DFT results

formula & space group & case & functional & result \\
\hline
orthorhombic AsGaInP & Pmm2, #25 & uniaxial strain ∥ [001]: -2.4% & DFT (r2SCAN) & calculated bandgap 0.80 eV \\
cubic MoTaW₂ & Fm3̄m, #225 & keeping the TaNbW₂ lattice & PBEsol+SOC & electronic DOS in a window of about ±0.2 eV centered on the Fermi energy 0.400 states/eV per atom; average band velocity magnitude at EF 7.242 10⁵ m/s \\